Q: What does r²SCAN+rVV10 give for CsCd2Se3 (space group C2)?
A: The E_form is -0.86 eV atom⁻¹.

Q: What does r²SCAN+U give for KFe4Pa3O12 (space group Amm2, orthorhombic)?
A: The average volume per atom is 14.6 Å³/atom.

Q: What does r²SCAN give for B4P2O11 (space group C2, monoclinic)?
A: The average volume per atom is 14.9 Å³/atom.

Task: estimate the r²SCAN result for Ta2VNi3 (space group P63/mmc).
Answer: magnetization M 0.17 Bohr magnetons per atom